Computed values

Compound  Symmetry  Case  Theory  Remark  Result
oxygen interstitial (O_i) in a-In-Ga-Zn-O with In:Ga:Zn = 3:1:1  -  at a site where it rests at charge 0 as a peroxide ion, with O bonded to Ga at 2.08 Å, In at 2.11 Å, and O bonded to In at 2.18 Å, In at 2.24 Å, In at 2.43 Å  HISS  a learned potential made the glass; not checked against measurements, and a related check on crystals missed; a single hole may be bound too weakly; one site in one model; a lower form of another sort isn't counted  (0/-) level's depth below the conduction band minimum 1.31 eV; (-/2-) level's depth below the conduction band minimum 1.61 eV; (0/-) level relative to the valence band maximum 1.93 eV; (-/2-) level relative to the valence band maximum 1.62 eV
low-density amorphous structure of InGaZnO₄ at 5.53 grams per cubic centimetre  -  Ga atom (bonded to 4 O; 3.61 Å from the defect) at an O vacancy holding one H (charge -1; as H on metal; the missing O was bonded to 1 In, 2 Ga and 1 Zn; nearest metals Ga at 1.8 Å, In at 2.5 Å, Ga at 2.5 Å, Zn at 2.7 Å and Zn at 2.9 Å)  LAK on r2SCAN geometries  such values missed their lab check; a learned potential made the glass; it may ionize in a larger cell; metals trap two of the electrons, and in HSE06 such forms are almost never as stable as charge +1; includes a lasting rearrangement of the glass  ⁷¹Ga C_Q -13.4 MHz
reaction HfCl₂(NH₂)₂(g) → HfCl(NH₂)₂(g) + Cl(g)  -  -  r2SCAN-D4//ωB97X-D3(BJ)  not checked against measurements  ΔE_diss(0 K) 5.36 eV
amorphous Al2O3 with 7.2 OH per nm²  -  BCl3 adsorbed, 1.11 nm² cell, gas at 10 Pa  transition-state theory on optB88-vdW//r2SCAN+rVV10  not checked against measurements; includes a surface proton's move; one patch of a glass that a learned potential made; the slab has a lower form  lg θeq for molecular adsorption at 250 °C, with no reactions considered 0.0
gas-phase dissociation MgCl(OEt)⁺ → MgCl + OEt⁺ (rearranged)  -  -  ωB97M-V//ωB97X-D3(BJ)  not checked against measurements  ΔE_diss(0 K) 1.06 eV
m-HfO₂(1̄11) chlorinated to 9.2 Cl per nm²  -  reaction Hf* + 4 Cl* + 2 NMe3(g) → Hf vacancy + HfCl4(NMe3)2(g) at a top Hf atom (originally bonded to 4 O and 3 Cl), 1.31 nm² cell  r2SCAN+rVV10  not checked against measurements; includes the strain of a crowded layer; may include a rearrangement of the surface  overall energy of reaction per atom etched -0.40 eV
isolated Pd⁰–Ba⁰ atom pair  -  lowest electronic state found, relative to the separate atoms  scalar-relativistic CCSD(T)  not checked against measurements  interaction energy at a separation of 2.2 Å -2.205 eV
4H-SiC  P6₃mc, no. 186  beryllium replacing carbon, on the 2a site with 4 Si neighbours at a mean 1.89 Å  HSE06 hybrid DFT  a charge may not be stable; the host's gap may be too narrow  (4+/3+) level relative to the valence band maximum 0.75 eV; (4+/3+) level's depth below the conduction band minimum 2.39 eV; (3+/2+) level relative to the valence band maximum 0.86 eV; (3+/2+) level's depth below the conduction band minimum 2.28 eV
non-crystalline In–Ga–Zn oxide with [In]:[Ga]:[Zn] = 2:2:1  -  In atom (bonded to 5 O at 2.00 to 2.29 Å), defect-free, quenched sample 7  HSE06 on r2SCAN geometries  such values missed their lab check, which had only other elements; a learned potential made the glass  ¹¹⁵In C_Q -427 MHz
an isolated pair of neutral Si and Cr atoms  -  lowest electronic state found, relative to the separate atoms  scalar-relativistic CCSD(T)  not checked against measurements; less sure, as one determinant describes the pair poorly  interaction energy at a separation of 0.7 Å 267.8 eV
SiCl₂CH₃ on Ni/Si-terminated NiSi(111)  -  -  RPBE//rev-vdW-DF2  the same calculation in rev-vdW-DF2 missed its lab check  formation energy w.r.t. CH₄(g) + SiH₄(g) + HCl(g) + H₂(g) -1.61 eV
interstitial H near the interface of Hf₀.₅Zr₀.₅O₂/SiO₂ on Si(001)  -  1.4 Å into the amorphous Hf0.5Zr0.5O2 from interface 3, the second interface of SiO2 with Hf0.5Zr0.5O2, bonded to 1 O at charge +1, bonded to 1 Hf + 1 Zr at charge -1, Fermi level at the VBM of Si, against H2 molecules  HISS  one site in one model; not converged with the cell's size; not checked against measurements  ΔEf, charge state -1 0.68 eV
Ti₃B₄  Immm, no. 71  averaged over orientations, single crystal with fully diffuse surfaces  PBEsol + a Boltzmann size-effect model  not checked against measurements; its bulk resistivity comes from a calculation that missed its lab check  resistivity at 295 K for a film thickness of 5 nm 30.1 μΩ-cm; resistivity at 295 K for a film thickness of 10 nm 22.4 μΩ-cm; resistivity at 295 K for a film thickness of 20 nm 18.2 μΩ-cm; resistivity at 295 K for a film thickness of 50 nm 15.7 μΩ-cm
amorphous SiO2 with 4.1 OH per nm²  -  band of the bend of OH bonded to Si (mixed with the Si-O stretch of OH bonded to Si; motion of the slab's own bonds; the higher in wavenumber of 2 such; one mode per cell) at the reacting site before the step O-H* + SiH2I2 → O-SiH2I* + HI, 1.5 nm² cell  r2SCAN+rVV10  such values missed their lab check in r2SCAN+rVV10; one small patch, and a learned potential made the glass; less sure, as it couples to atoms that were held  harmonic frequency 868 cm⁻¹
the third intermediate in the aqueous cleavage of the Si-O bond of Si(OH)2F-OSiH3 (a cluster model of SiO2) by water (helped by NH4⁺)  -  3 further explicit waters, etchant at 1 mol/L, associative path; at this point: adduct  B3LYP-D4/C-PCM  -  interatomic distance r(Si-O) for the bond to the departing group 1.866 Å
a free-standing (010) film of 6 cation layers cut from polar orthorhombic (Pca21) ZrO2  -  polar axis c, at -1.5% biaxial strain, bare  HSE06 on r2SCAN+rVV10 geometries  not checked against measurements  surface energy (mean of both faces, relative to the equally strained crystal) 1.81 J/m2; excess energy over the strain-free bulk monoclinic polymorph (P21/c) 570.4 meV per cation; E_bulk(parent crystal, same strain) − E_bulk(monoclinic P21/c, unstrained) 79.7 meV per cation; magnitude of the vacuum potential step across the slab 0.00 eV
amorphous In-Ga-Zn oxide (In:Ga:Zn = 2:3:1)  -  Ga atom (bonded to 4 O at 1.81 to 1.90 Å) (the lower in coupling of 2 such), defect-free, quenched sample 2  HSE06 on r2SCAN geometries  such values missed their lab check; a learned potential made the glass  ⁷¹Ga C_Q 16.2 MHz
solid Ru(C5H4Br)(C5H5) (C5H4Br has SMILES Brc1ccc[cH-]1)  -  molecular crystal, space group P21/m, 2 formula units per primitive cell  rev-vdW-DF2  this method missed its lab check on differences between like compounds; probably too high, as the crystal has no thermal expansion or disorder  molar entropy of sublimation at T = 298 K and p = 1 bar 206 J/(mol K)
bond scission of adsorbed Al(C₂H₅)₂ that gives Al(C₂H₅)* and C₂H₅* on the Al-terminated (110) surface of Al₃Ta  -  -  harmonic transition-state theory on rev-vdW-DF2  this method missed its lab check on barriers; no saddle was found on the path  base-10 logarithm of the forward reaction rate constant in s⁻¹ at 200 °C 10.8; base-10 logarithm of the forward reaction rate constant in s⁻¹ at 300 °C 11.3; base-10 logarithm of the forward reaction rate constant in s⁻¹ at 400 °C 11.6; base-10 logarithm of the per-site reverse rate constant in s⁻¹ at 300 °C and unit coverages 13.1
isolated Rh atom on suspended defect-free single-layer h-BN, strained 6% biaxially in tension  -  -  RPBE on r2SCAN+rVV10 geometries  not checked against measurements  Eb for penetration through the sheet, from the landing site 3.96 eV
amorphous Si3N4 with 4.3 NH2 and 4.3 NH per nm²  -  trichloro(cyclopentadienyl)hafnium adsorbed on a full inhibitor layer of acetic acid (bound by AcOH + NH2* → C2H3O2* + NH3; 4.3 per nm²), less one molecule per cell,, 1.16 nm² cell, gas at 10 Pa  transition-state theory on HSE06-D3(BJ)//r2SCAN+rVV10  not checked against measurements; one patch of a glass that a learned potential made; the slab has a lower form; with estimated vibrations  lg θeq for molecular adsorption at 250 °C, with no reactions considered -0.7
Ni impurity at the Sigma 3 (111) symmetric tilt boundary about [11̄0] in bcc W  -  one solute atom per 0.70 nm²  r2SCAN meta-GGA  not checked against measurements  FS segregation energy with the solute in its most stable site on either fracture surface, substitutional site in bulk W as zero (negative = bound) -1.84 eV
Ru(0001) surface with a 1/4 ML p(2×2) oxygen adlayer in hcp hollow sites  -  C atom (bonded to 3 H and S) of intact adsorbed MeSH, coverage 0.99 per nm²  RPBE ΔSCF on r2SCAN+rVV10 geometries  not checked against measurements  core-level C 1s binding-energy shift (relative to C bonded to 3 H and S in gaseous MeSH, after adding the adsorbate-free surface's work function) -1.68 eV
NH₂N on β-Mo₂N(001) with both Mo and N atoms in the terminating layer  -  -  rev-vdW-DF2  -  net Bader charge of the adsorbate -0.82 e; work function shift on adsorption at 1 adsorbate per 1.08 nm² -0.55 eV; highest harmonic wavenumber of the adsorbate 3420 cm⁻¹